Calculated properties

Q: What does HSE06 give for CaHOF(100) in Pmn2₁, orthorhombic (10.6 Å film)?
A: The surface energy γ is 0.77 J/m^2.

Q: What does r2SCAN+rVV10 give for BaPdS₂(110) in Cmcm, orthorhombic (17.0 Å film) (remark: doubtful: it includes the strain energy of another functional's geometry)?
A: The surface energy γ is 0.52 J/m^2.

Q: What does r²SCAN give for La₂PtCuGe₄(010) in Amm2, orthorhombic (6.5 Å film)?
A: The surface energy γ is 1.22 J/m^2.

Task: estimate the AM05 result for alpha-Fe₂O₃(112̄0) in R3̄c, rhombohedral (9.4 Å film) (remark: doubtful: it includes the strain energy of another functional's geometry).
Answer: surface energy γ 0.70 J/m^2
Measurements on Fe2O3 (haematite, R-3c) find a mean surface energy of 1.357 J/m² (surface free energy in vacuo).

Q: What does LDA give for VCo₃Ga₂(101) in P4/mmm, tetragonal (10.4 Å film) (remark: doubtful: it includes the strain energy of another functional's geometry)?
A: The surface energy γ is 2.61 J/m^2.

Q: What does r2SCAN+rVV10 give for Pt₂NiCu₉(0001) in P3̄m1, trigonal (6.3 Å film)?
A: The surface energy γ is 1.86 J/m^2.

Q: What does mBEEF give for La₅Ga₂(001) in C2/c, monoclinic (8.7 Å film) (remark: doubtful: it includes the strain energy of another functional's geometry)?
A: The surface energy γ is 0.72 J/m^2.

Q: What does r²SCAN give for Pt₂Cu₅(001) in C2/c, monoclinic (17.0 Å film)?
A: The surface energy γ is 2.08 J/m^2.

Task: estimate the HSE06 result for ordered W₀.₂₅Mo₀.₇₅Ru(112̄0) in P6̄m2, hexagonal (6.9 Å film) (remark: doubtful: it includes the strain energy of another functional's geometry).
Answer: surface energy γ 2.93 J/m^2

Task: estimate the optPBE-vdW result for the (010) surface of Zr2Ru3PdSi3 in Amm2 (21.7 Å film) (remark: doubtful: it includes the strain energy of another functional's geometry).
Answer: surface energy γ 2.31 J/m^2

Task: estimate the PBEsol+SOC result for the (100) surface of Fr2MoOCl5 in I4mm (7.3 Å film) (remark: doubtful: it includes the strain energy of another functional's geometry).
Answer: surface energy γ 0.08 J/m^2

Task: estimate the PBEsol result for the (100) surface of PbSnO3 in C2/m (18.8 Å film).
Answer: surface energy γ 0.34 J/m^2

Task: estimate the LDA result for YPd₂Zn₄(100) in P4₂/mnm, tetragonal (7.3 Å film) (remark: doubtful: it includes the strain energy of another functional's geometry).
Answer: surface energy γ 1.74 J/m^2

Q: What does PBEsol+D3 give for SrCaHgAs₂(010) in Cmc2₁, orthorhombic (17.0 Å film) (remark: doubtful: it includes the strain energy of another functional's geometry)?
A: The surface energy γ is 1.03 J/m^2.

Q: What does MACE-MPA-0 (machine-learned potential) give for the (110) surface of Zr2CoGe in P21/m (9.0 Å film)?
A: The surface energy γ is 1.98 J/m^2.

Task: estimate the SevenNet-0 (machine-learned potential) result for Ca₂BiF(001) in P4/nmm, tetragonal (8.8 Å film).
Answer: surface energy γ 0.24 J/m^2

Task: estimate the PBEsol result for TaB(100) in Cmcm, orthorhombic (4.9 Å film).
Answer: surface energy γ 4.40 J/m^2

Task: estimate the PBEsol result for the (110) surface of Ca3Mg2Ag in P4/mmm (7.9 Å film).
Answer: surface energy γ 0.66 J/m^2

Q: What does r2SCAN+rVV10 give for the (11-20) surface of RuCu in P-6m2 (7.8 Å film) (remark: doubtful: it includes the strain energy of another functional's geometry)?
A: The surface energy γ is 2.51 J/m^2.

Task: estimate the PET-MAD-S 1.6 (machine-learned potential) result for MgSc₂Pd₄Sn(112̄0) in R3̄m, rhombohedral (6.8 Å film).
Answer: surface energy γ 1.24 J/m^2

Task: estimate the PET-MAD-S 1.6 (machine-learned potential) result for Sr₄PbS₅(100) in I4/mmm, tetragonal (4.2 Å film).
Answer: surface energy γ 0.69 J/m^2

Task: estimate the PET-OMat-S (machine-learned potential) result for ordered PbSe₀.₇₅Te₀.₂₅(100) in P2₁/m, monoclinic (10.1 Å film) (remark: doubtful: the cells may differ in a second way, such as a distortion that only some of them made, so their differences needn't come from the stated change).
Answer: surface energy γ 0.25 J/m^2

Q: What does r2SCAN+rVV10 give for MgAg₂GeS₄(100) in I4̄, tetragonal (8.5 Å film)?
A: The surface energy γ is 0.79 J/m^2.

Task: estimate the optPBE-vdW result for the (110) surface of Ta5WC6 in C2/m (8.9 Å film) (remark: doubtful: it includes the strain energy of another functional's geometry).
Answer: surface energy γ 2.46 J/m^2

Task: estimate the SOGGA result for ordered Rb₀.₅K₀.₅N₂(010) in C2/m, monoclinic (8.9 Å film) (remark: doubtful: it includes the strain energy of another functional's geometry).
Answer: surface energy γ 0.26 J/m^2

Q: What does LDA give for Mg₂Y₆C(001) in C2/m, monoclinic (22.7 Å film) (remark: doubtful: it includes the strain energy of another functional's geometry)?
A: The surface energy γ is 1.04 J/m^2.

Q: What does PET-OMAD-S (machine-learned potential) give for AlCu(010) in P2₁/m, monoclinic (6.0 Å film) (remark: doubtful)?
A: The surface energy γ is 1.40 J/m^2.

Task: estimate the HSE06 result for Pb₃SnS₄(101̄0) in R3̄m, rhombohedral (3.6 Å film).
Answer: surface energy γ 0.37 J/m^2

Q: What does MEAM (force field) give for Co₅Pd(101̄0) in P3̄m1, trigonal (4.4 Å film)?
A: The surface energy γ is 2.06 J/m^2.

Q: What does LDA give for the (001) surface of TaNb4 in I4/m (9.8 Å film) (remark: doubtful: it includes the strain energy of another functional's geometry)?
A: The surface energy γ is 2.68 J/m^2.

Task: estimate the HSE03+SOC result for the (100) surface of BiInSe3 in Pnma (9.8 Å film) (remark: doubtful: it includes the strain energy of another functional's geometry).
Answer: surface energy γ 0.21 J/m^2

Task: estimate the r²SCAN result for RuIrCu(100) in P4/nmm, tetragonal (10.7 Å film).
Answer: surface energy γ 2.75 J/m^2